r2SCAN+rVV10 run on HgOsO4 in C2/c finished: net magnetization = 0.00 Bohr magnetons per atom
r2SCAN run on Ta4NiP in No. 97 finished: ρ × λ (worst axis) = 26.2 ×10⁻¹⁶ Ω m²